Calculated properties

Task: estimate the r2SCAN result for monoclinic AuCa₂Cu₂ in #12.
Answer: real part of the relative permittivity at 633 nm -6.9 and ε_2 at 633 nm 12

Task: estimate the r2SCAN result for Hf2AuC in P63/mmc.
Answer: bare Drude plasma energy 4.16 eV, minimum unscreened ħω_p over polarizations 3.59 eV, lowest plasmon energy 14.65 eV, localised surface plasmon Q factor (−ε_1/ε_2) for 633 nm light 0.12, total solar absorptance of an opaque surface 46 % and visible transmittance T_vis at a film thickness of 10 nm 40 %

Task: estimate the r2SCAN+rVV10 result for monoclinic Cl₆Cu₂Hf in #15.
Answer: EFG V_zz (Cu) -8.00 ×10²¹ V/m², (V_xx − V_yy)/V_zz at the Cu site 0.42, Cu quadrupolar coupling magnitude 42.6 MHz, max. NQR freq. (Cu) 21.9 MHz, EFG V_zz (Hf) -8.72 ×10²¹ V/m² and (V_xx − V_yy)/V_zz at the Hf site 0.22

Task: estimate the r2SCAN+rVV10 result for monoclinic Br₆LaY in #12.
Answer: CBM effective mass 1.80 m₀

Q: What does r2SCAN give for Ti3NiZn2 in P4/mmm?
A: The 3d-projected local density of states at the Fermi level per eV per titanium atom is 0.56, the 3d-projected local density of states at the Fermi level per eV per nickel atom is 0.57 and the 3d-projected local density of states at the Fermi level per eV per zinc atom is 0.006.

Q: What does HSE06 give for Nd2O2(CN2) in P-3m1 (remark: 4f levels left out)?
A: The calculated E_g (direct) is 4.97 eV.

Q: What does r2SCAN give for CaRu4P3 in P4/mmm?
A: The bulk modulus is 105 GPa.

Task: estimate the r2SCAN result for monoclinic As₄HfNi₃PdTi₂ in #6.
Answer: Fermi-level DOS including spin-orbit effects 0.18 per eV per atom